DFT results

A-type lanthanum oxide, pair made of a missing La atom and a missing O atom (v$_{\mathrm{La}}$–v$_{\mathrm{O}}$), charge-state-specific ground-state geometry; HSE (remark: the pair may not be bound; not checked against measurements); change in charged-state formation energy at E$_F$ = VBM, q = -3, hydrostatic ΔV/V = -1.5% 182 meV; change in charged-state formation energy at E$_F$ = VBM, q = -3, hydrostatic ΔV/V = +1.5% -213 meV; ΔE$_{form}$ (-2% biaxial strain, (001) plane, q = -3, E$_F$ at VBM) 182 meV; ΔE$_{form}$ (+2% biaxial strain, (001) plane, q = -3, E$_F$ at VBM) -684 meV; change in defect formation energy at -1% strain under uniaxial stress along [100] for charge state -3, most favorable orientation, Fermi level at the VBM -100 meV; change in defect formation energy at +1% strain under uniaxial stress along [100] for charge state -3, most favorable orientation, Fermi level at the VBM -122 meV